At the DFT-PBEsol level, Al6P3AsSb2 (P3m1) shows a K0 of 70 GPa. At the SevenNet-l3i5 (machine-learned potential) level, LiNbO3 (R-3c) (on the lattice of LiUO3) shows a K0 of 61 GPa. Measurements on unstrained LiNbO3 (R3c) find a bulk modulus of 112 GPa. At the PET-OMat-S (machine-learned potential) level, Ti2Co2SiGe (Pm) (Pm-ordered, unlike-pair fraction 58%) shows a K0 of 167 GPa. At the Stillinger-Weber (force field) level, HgZn5S4Te2 (R3) shows a K0 of 85 GPa. At the DFT-PBEsol level, Ag2B2S2TeSe (C2) shows a K0 of 80 GPa. According to hybrid DFT (HSE06), Pt3In (I4/mmm) has a K0 of 211 GPa. According to PET-MAD-S 1.6 (machine-learned potential), CuGa2SbSe2 (I-4m2) has a K0 of 57 GPa. At the MACE-MPA-0 (machine-learned potential) level, InAl3N2As2 (R3m) shows a K0 of 92 GPa.